First-principles data

Q: What does optB86b-vdW give for Hf$_{3}$Se$_{2}$ (I4/mmm) (remark: doubtful: it includes the strain energy of another functional's geometry)?
A: The formation energy per atom is -0.96 eV per atom.